ωB97M-V//ωB97X-D3(BJ) predicts that the gas-phase dissociation W(CO)4(NCMe) → W(CO)3(NCMe) + CO (NCMe: acetonitrile) (remark: not checked against measurements) has a bond strength (BDE, 0 K) of 1.87 eV.
r²SCAN+rVV10 predicts that one N atom on free-standing monolayer 1H-MoS2 with O in place of one S of the upper face (remark: barely checked against measurements) has an adsorption energy E$_{ads}$ at the most favourable site (referenced to the free atom, positive means bound) of 1.26 eV.
r²SCAN + T-matrix gives C-site F ($\mathrm{F_{C}}$) in 3C-SiC (space group F-43m) (charge state +3) (remark: not checked against measurements; the defect's scattering is probably a little low; a charged defect's resonance can depend on the cell's size; rough, as a distortion around the defect is nearly unstable) a lowest resonant phonon-scattering frequency, sharp or broad, from the scattering phase shifts of 3.8 THz.
ωB97M-V/SMD//B3LYP-D4 gives the third transition state in the aqueous cleavage of the Si-H bond of SiF3-H by NH2O⁻ (3 further explicit waters, etchant at 1 mol/L, associative path; at this point: H transfer) a Wiberg bond index (WBI) for the Si-H bond to the departing group of 0.78, an intrinsic atomic orbital (IAO) charge on the Si center of 1.68 e and a charge of the departing H atom in the intrinsic atomic orbital basis of -0.30 e.
HSE06 hybrid DFT gives a Si dangling bond (backed by three Si, a centre of the Pb family) with As in place of the Si near the interface of SiO2 on Si(001) (model 3) (0.9 Å into the Si from interface 1) (remark: one site in one model) a net spin moment, q = 0 of 0.00 Bohr magnetons, a d$_{min}$ of the As atom (bond to Si, q = 0) of 2.343 Å and an IAO charge of the As atom, charge state 0 of -0.20 e.
r²SCAN+rVV10//rev-vdW-DF2 gives SiHI$_{2}$ on Si-terminated tetragonal WSi$_{2}$(112) with 4.8 CH$_{3}$ nm⁻² preadsorbed (lateral cell area: 1.24 nm²) (remark: the same calculation in rev-vdW-DF2 missed its lab check on clean surfaces; the surface itself rearranges; the layer rearranges into a higher form than its reference, and a lower one may exist; an adsorbed state may be short-lived) a shift in adsorption energy vs. the clean surface (positive if weaker) of 1.20 eV.
transition-state theory on CCSD(T)//PBE0-D3(BJ) with Lindemann falloff gives the gas-phase reaction RhO2 → Rh + O2 (remark: the same calculation in ωB97M-V missed its lab check on main-group rates; the saddle lies below the separated products; a large T1 diagnostic; the program warned about an electronic state; spin-orbit coupling is treated only roughly; a ground state's spin is unsure) a lg(k/s⁻¹) at 300 °C in 100 Pa of N$_{2}$ of -26.5.
HSE06-D3(BJ)//r²SCAN+rVV10 gives the reaction O-Pd(acac)* + N2H4 → O-Pd(NHNH2)* + Hacac (co-reactant's ligand exchange; following O-H* + Pd(acac)2 → O-Pd(acac)* + Hacac; the grafted Pd is bonded to one O and one OH of the surface) on low-cristobalite SiO$_{2}$(101) carrying 4.9 single (Q³) SiOH groups per 100 Å² (lateral cell size 1.63 nm²) (remark: r2SCAN+rVV10 missed its lab check on barriers; a barrierless path may exist) an activation energy from the adsorbed state of 1.61 eV, a transition-state energy relative to the separated reactants of -0.11 eV and a reverse barrier from the adsorbed products of 0.00 eV.